Sr2AuP in R3m; optB88-vdW; formation energy: -1.0 eV per atom
triclinic zinc hafnium tin oxide Zn4Hf3SnO12 in P-1; r2SCAN+D3(BJ) (remark: doubtful: it includes the strain energy of another functional's geometry); energy of mixing from ZnHfO3 and ZnSnO3 in the Pnma structure: 0.011 meV/atom
trigonal manganese vanadium selenide Mn3VSe8 in P-3m1; r2SCAN+rVV10; formation energy: -0.7 eV per atom
tetragonal yttrium zirconium nitride YZr2N3 in I4/mmm, (001) in-plane biaxial strain of +1%, no out-of-plane cell relaxation; SevenNet-0 (machine-learned potential); lowest optical phonon at the zone centre (negative if imaginary): 124.6 cm⁻¹
tetragonal Ca-Zr-Pt compound CaZrPt2 in P4/mmm; AM05; volume: 20 Å³ per atom
hexagonal Ba2Zn2SiSn in P-6m2; DFT (r2SCAN); lowest optical phonon at the zone centre (negative if imaginary): 61.72 cm⁻¹
orthorhombic potassium aluminum oxide KAlO2 in Pna21, using the AgAlO2 cell parameters; hybrid DFT (HSE06); theoretical smallest direct gap: 6.228 eV
orthorhombic titanium chromium tin oxide TiCrSn2O8 in Immm; PET-OMat-S (machine-learned potential); lowest optical phonon at the zone centre (negative if imaginary): -108.2 cm⁻¹
triclinic strontium calcium antimonide SrCaSb4 in P-1; DFT (r2SCAN) (remark: without LO-TO splitting); highest zone-center phonon frequency: 173 cm⁻¹
RhPd3Zn4 in P4/mmm; HSEsol; bulk modulus: 176 GPa
cubic Mg-Ti-Ir-Tl compound MgTiIrTl in F-43m; PBEsol+DMFT; largest lasting moment of a d shell in the paramagnet: 0.000 μB; largest instantaneous moment of a d shell: 1.647 μB
ramsdellite TiO2; DFT (PBEsol) (remark: without LO-TO splitting); highest zone-center phonon frequency: 837 cm⁻¹ [expt.: TiO2 (rutile, P42/mnm): highest zone-centre phonon 826 cm⁻¹ (B2g, highest Raman-active mode)]